Calculated properties

Calculations on O substituting for N in Ba2RhBiN in P4/mmm (1 in 6) with SOGGA yield a density of electronic states g(E) within roughly 0.4 eV on either side of the Fermi level of 0.457 states/eV per atom.
With HSE06 hybrid DFT, we obtain for a neutral Pb vacancy in Zr2PbC in P63/mmc (32-atom cell) a density of electronic states g(E) within roughly 0.4 eV on either side of the Fermi level of 0.386 states/eV per atom.
Calculations on a neutral Li interstitial in SnSi7C2 in Cm (30-atom cell) with HSE06 hybrid DFT yield a density of electronic states g(E) within roughly 0.4 eV on either side of the Fermi level of 0.096 states/eV per atom.
With SOGGA, we obtain for a substitutional Ti impurity at the Nb site (Ti$_{Nb}$) in ordered Ta$_{0.5}$Nb$_{0.5}$ in Fd$\bar{3}$m, no. 227 (on 1 of 16 sublattice sites) a density of electronic states g(E) within roughly 0.4 eV on either side of the Fermi level of 1.377 states/eV per atom.
With r²SCAN+D3(BJ)-ATM+SOC, we obtain for the neutral Hf vacancy (V$_{Hf}$) (site 1 of 2) in scandium hafnium nitride (ScHf$_4$N$_5$) in R$\bar{3}$m, no. 166 (cell size N$_{atoms}$ = 30) a density of electronic states g(E) within roughly 0.4 eV on either side of the Fermi level of 0.225 states/eV per atom.
With MGGAC, we obtain for a substitutional Zn impurity at the Fe site (Zn$_{Fe}$) in C15 Fe$_2$Yb (on 1 of 16 sublattice sites) (remark: 4f moments left out) a density of electronic states g(E) within roughly 0.4 eV on either side of the Fermi level of 0.912 states/eV per atom, a spin polarization near the Fermi level of -66.56 %, a net μ$_{spin}$ per cell of 33.4 μ_B and a highest spin moment of any atom of 2.501 μ_B.
With DFT (PBEsol), we obtain for intermetallic Sc$_3$Pd$_2$Ni in P4/mmm, no. 123 a density of electronic states g(E) within roughly 0.4 eV on either side of the Fermi level of 0.699 states/eV per atom.
Calculations on intermetallic MoPt$_6$Ni$_5$ in Cmmm, no. 65 with BEEF-vdW yield a density of electronic states g(E) within roughly 0.4 eV on either side of the Fermi level of 1.200 states/eV per atom, a spin polarization near the Fermi level of -25.23 % and a highest spin moment of any atom of 0.533 μ_B.
Calculations on intermetallic Ca$_5$Ga$_3$ in Fmmm, no. 69 with HSE06 hybrid DFT (remark: doubtful: the average over energy may be far from the value at the Fermi level itself, and can even change the other way) yield a density of electronic states g(E) within roughly 0.4 eV on either side of the Fermi level of 0.552 states/eV per atom.
Calculations on vanadium tungsten silicide (V$_6$WSi) in Pm$\bar{3}$, no. 200 with HSE12 yield a density of electronic states g(E) within roughly 0.4 eV on either side of the Fermi level of 0.480 states/eV per atom.
With DFT (PBEsol), we obtain for iron copper cadmium oxide (Fe$_4$Cu$_3$CdO$_{12}$) in Im$\bar{3}$, no. 204 a density of electronic states g(E) within roughly 0.4 eV on either side of the Fermi level of 0.548 states/eV per atom, a spin polarization near the Fermi level of -21.84 % and a highest spin moment of any atom of 1.674 μ_B.
With BEEF-vdW, we obtain for a substitutional Ta impurity at the Zr site (Ta$_{Zr}$) (site 2 of 5) in ordered Hf$_{0.375}$Zr$_{0.625}$N in P3m1, no. 156 (20% Ta-doped) a density of electronic states g(E) within roughly 0.4 eV on either side of the Fermi level of 0.275 states/eV per atom.
Calculations on the neutral Ge vacancy (V$_{Ge}$) in zirconium tungsten germanide (ZrWGe) in Pnma, no. 62 (cell size N$_{atoms}$ = 24) with rev-vdW-DF2 yield a density of electronic states g(E) within roughly 0.4 eV on either side of the Fermi level of 0.482 states/eV per atom.
With r2SCAN meta-GGA, we obtain for intermetallic WMo$_5$Co$_7$ in R3m, no. 160 a density of electronic states g(E) within roughly 0.4 eV on either side of the Fermi level of 1.056 states/eV per atom, a spin polarization near the Fermi level of -21.58 % and a highest spin moment of any atom of 1.868 μ_B.
Calculations on a neutral Ta vacancy (site 2 of 3) in Ta6CN2 in P-3m1 (36-atom cell) with r2SCAN meta-GGA yield a density of electronic states g(E) within roughly 0.4 eV on either side of the Fermi level of 0.387 states/eV per atom.
Calculations on the neutral Sn vacancy (V$_{Sn}$) in intermetallic ZnSn$_2$ in Fm$\bar{3}$m, no. 225 (cell size N$_{atoms}$ = 24) with DFT (PBEsol) (remark: doubtful) yield a density of electronic states g(E) within roughly 0.4 eV on either side of the Fermi level of 0.426 states/eV per atom.
With HSE06 hybrid DFT, we obtain for a neutral Ir antisite on the Ta site (Ir$_{Ta}$) in intermetallic Ta$_2$IrAl$_3$ in P6$_3$/mmc, no. 194 (cell size N$_{atoms}$ = 36) a density of electronic states g(E) within roughly 0.4 eV on either side of the Fermi level of 0.377 states/eV per atom.
With DFT-LDA, we obtain for intermetallic CrAl$_3$ in I4/mmm, no. 139 a density of electronic states g(E) within roughly 0.4 eV on either side of the Fermi level of 0.514 states/eV per atom and a highest spin moment of any atom of 1.675 μ_B.
Calculations on the neutral La vacancy (V$_{La}$) (site 2 of 2) in lanthanum germanide (LaGe$_3$) in R$\bar{3}$m, no. 166 (cell size N$_{atoms}$ = 48) with DFT (PBEsol) yield a density of electronic states g(E) within roughly 0.4 eV on either side of the Fermi level of 0.461 states/eV per atom.
Calculations on barium magnesium silver silicide (BaMg$_2$AgSi) in I4mm, no. 107 with vdW-DF-cx yield a density of electronic states g(E) within roughly 0.4 eV on either side of the Fermi level of 0.447 states/eV per atom.
Calculations on barium gallium silicide (Ba$_5$Ga$_5$Si) in P$\bar{6}$m2, no. 187 with AM05 yield a density of electronic states g(E) within roughly 0.4 eV on either side of the Fermi level of 0.432 states/eV per atom.
Calculations on a neutral In self-interstitial (In$_{i}$) in intermetallic Ni$_3$In$_7$ in Im$\bar{3}$m, no. 229 (cell size N$_{atoms}$ = 40) with HSE06 hybrid DFT yield a density of electronic states g(E) within roughly 0.4 eV on either side of the Fermi level of 0.201 states/eV per atom.
With DFT (PBEsol), we obtain for intermetallic Sc$_3$Ni$_8$In in P3m1, no. 156 a density of electronic states g(E) within roughly 0.4 eV on either side of the Fermi level of 0.839 states/eV per atom, an arithmetic mean of the Voigt and Reuss shear moduli of 64.57 GPa, a Hill-averaged Young's modulus of 170.8 GPa, a C11 of 264.3 GPa, a C12 of 119.2 GPa and a C13 of 101.2 GPa.
With r²SCAN+SOC, we obtain for a substitutional vanadium impurity at the W site in WSi$_4$C$_5$ in R3m, no. 160 (on 1 of 4 sublattice sites) a density of electronic states g(E) within roughly 0.4 eV on either side of the Fermi level of 0.204 states/eV per atom.